First-principles data

[WC] PdCu5 in P-62m: electronic density of states near the Fermi level (within about 0.2 eV) = 0.353 states/eV per atom